First-principles data

At the DD-PBE0 on HSE06 geometries level, substitutional molybdenum on the aluminum site in alpha-alumina (space group R-3c, #167) (charge -1, spin 1, about C3 symmetry, nucleus: O with 3 Al at 1.80 to 2.00 Å and 1 Mo at 2.12 Å, 2.12 Å from the atom with the most spin, mean of 3 alike) shows a ¹⁷O isotropic hyperfine coupling constant of 1.20 MHz, an anisotropic ¹⁷O hyperfine coupling constant b (A∥ = a + 2b) of -1.68 MHz, a C_Q(¹⁷O) of 2.45 MHz and a N↑ − N↓ in the atom's Voronoi cell of 0.046 electrons. According to r²SCAN on HSE06 geometries, substitutional rhodium on the hafnium site in monoclinic hafnium oxide (space group P21/c, #14) (charge +2, spin 3/2, about C1 symmetry, nucleus: O with 1 Rh at 1.85 Å and 2 Hf at 2.25 to 2.45 Å, 1.85 Å from the atom with the most spin) (remark: a lower, rearranged state exists; in a test radical the isotropic part was over 25% off the all-electron value) has a ¹⁷O isotropic hyperfine coupling constant of -20.3 MHz and an anisotropic ¹⁷O hyperfine coupling constant b (A∥ = a + 2b) of 12.4 MHz.